rVV10 predicts that a sheet of CoTeBr (space group C2/m) (3 layers) has an energy of cleavage of 0.4 J/m².